BEEF-vdW on rev-vdW-DF2 geometries run on (111) face of bare gold, ordered monolayer of the thiol C7H8S (R-SH → RS* + ½ H2, R = benzyl), grafting density 4.58 molecules/nm², 2 per simulation cell (remark: not checked against measurements; without the metal adatoms that real thiolates bind; without the herringbone reconstruction) finished: SAM formation energy per molecule vs the unfunctionalized surface and gas-phase precursor (negative if exothermic) = -0.46 eV
optB88-vdW on rev-vdW-DF2 geometries run on pristine m-HfO2(001), ordered monolayer of the sulfonic acid C12H26O3S (R-SO3H → RSO3* + H*, R = dodecyl, H* on a surface anion), grafting density 3.79 molecules/nm², 1 per simulation cell (remark: not checked against measurements) finished: SAM formation energy per molecule vs the unfunctionalized surface and gas-phase precursor (negative if exothermic) = -4.34 eV
r2SCAN+rVV10 on rev-vdW-DF2 geometries run on (111) face of bare copper, ordered monolayer of the amine C18H39N (R-NH2 → RNH2*, R = octadecyl), grafting density 3.64 molecules/nm², 1 per simulation cell (remark: not checked against measurements) finished: SAM formation energy per molecule vs the unfunctionalized surface and gas-phase precursor (negative if exothermic) = -2.28 eV, WF of the uncoated surface = 4.95 eV
rev-vdW-DF2 run on pristine m-WO3(001), ordered monolayer of the sulfonic acid C8H18O3S (R-SO3H → RSO3* + H*, R = octyl, H* on a surface anion), grafting density 3.69 molecules/nm², 2 per simulation cell (remark: not checked against measurements) finished: SAM formation energy per molecule vs the unfunctionalized surface and gas-phase precursor (negative if exothermic) = -1.85 eV, SAM formation energy per area vs the unfunctionalized surface and gas-phase precursor (favorable when negative) = -6.8 eV/nm²
r2SCAN+rVV10 on rev-vdW-DF2 geometries run on (0001) face of bare cobalt, ordered monolayer of the thiol C8H18S (R-SH → RS* + ½ H2, R = octyl), grafting density 3.81 molecules/nm², 1 per simulation cell (remark: not checked against measurements) finished: SAM formation energy per molecule vs the unfunctionalized surface and gas-phase precursor (negative if exothermic) = -2.31 eV, WF of the uncoated surface = 5.11 eV
optB88-vdW on rev-vdW-DF2 geometries run on (110) face of bare molybdenum, ordered monolayer of the phosphonic acid C8H19O3P (R-PO(OH)2 → RPO3H* + ½ H2, R = octyl), grafting density 4.77 molecules/nm², 1 per simulation cell (remark: not checked against measurements) finished: SAM formation energy per molecule vs the unfunctionalized surface and gas-phase precursor (negative if exothermic) = -3.80 eV
rev-vdW-DF2 run on (110) face of bare tungsten, ordered monolayer of the carboxylic acid C9H18O2 (R-COOH → RCOO* + ½ H2, R = octyl), grafting density 4.72 molecules/nm², 1 per simulation cell (remark: not checked against measurements) finished: SAM formation energy per molecule vs the unfunctionalized surface and gas-phase precursor (negative if exothermic) = -2.76 eV, SAM formation energy per area vs the unfunctionalized surface and gas-phase precursor (favorable when negative) = -13.0 eV/nm², WF of the uncoated surface = 5.09 eV
BEEF-vdW on rev-vdW-DF2 geometries run on (0001) face of bare ruthenium, ordered monolayer of the carboxylic acid C3H6O2 (R-COOH → RCOO* + ½ H2, R = ethyl), grafting density 4.54 molecules/nm², 2 per simulation cell (remark: not checked against measurements) finished: SAM formation energy per molecule vs the unfunctionalized surface and gas-phase precursor (negative if exothermic) = -1.15 eV, WF of the uncoated surface = 5.23 eV
BEEF-vdW on rev-vdW-DF2 geometries run on bare anatase TiO2(101), ordered monolayer of the phosphonic acid C18H39O3P (R-PO(OH)2 → RPO3H* + H*, R = octadecyl, H* on a surface anion), 2.58 molecules per nm², 1 per cell (remark: not checked against measurements) finished: SAM formation energy per molecule vs the unfunctionalized surface and gas-phase precursor (negative if exothermic) = -2.90 eV
rev-vdW-DF2 run on adsorbate-free Cu2O(111), ordered monolayer of the phosphonic acid C11H26NO3P (R-PO(OH)2 → RPO3H* + H*, R = 11-aminoundecyl, H* on a surface anion), grafting density 3.23 molecules/nm², 1 per simulation cell (remark: not checked against measurements; a non-stoichiometric surface may be more stable; includes a rearrangement of the surface) finished: SAM formation energy per molecule vs the unfunctionalized surface and gas-phase precursor (negative if exothermic) = -3.07 eV, SAM formation energy per area vs the unfunctionalized surface and gas-phase precursor (favorable when negative) = -9.9 eV/nm²
BEEF-vdW on rev-vdW-DF2 geometries run on adsorbate-free TiN(100), ordered monolayer of the phosphonic acid C12H27O3P (R-PO(OH)2 → RPO3* + H2, R = dodecyl), grafting density 3.74 molecules/nm², 1 per simulation cell (remark: not checked against measurements) finished: SAM formation energy per molecule vs the unfunctionalized surface and gas-phase precursor (negative if exothermic) = -3.14 eV, WF of the uncoated surface = 3.15 eV
optB88-vdW on rev-vdW-DF2 geometries run on (101) surface of α-cristobalite SiO2 with a single-silanol density of 4.9 nm⁻², ordered monolayer of the silanetriol C11H26O3Si (O-H* + R-Si(OH)3 → O-Si(OH)2R* + H2O, R = undecyl), grafting density 2.45 molecules/nm², 1 per simulation cell (remark: not checked against measurements; the silanes aren't cross-linked) finished: SAM formation energy per molecule vs the unfunctionalized surface and gas-phase precursor (negative if exothermic) = -1.97 eV